## Ga4SiGeTe2 (I-4)
DFT (LDA) results
remark: doubtful: it includes the strain energy of another functional's geometry
ΔH_mix relative to Ga2GeTe (I-42d) and Ga2SiTe (I-42d): 0.399 meV per atom